DFT results

ZnInGaO4 (R3m), K on In's site, ordered model, charge -2 by r2SCAN → d(K–O) for the 3 closest O atoms 2.51 Å, radial force constant k_r between K and each of its 3 nearest O neighbours 2.7 eV/Å², distance from K to each of its 4th through 6th closest O neighbors 2.53 Å, K–O stretching force constant for the 4th to 6th nearest O atoms 2.4 eV/Å²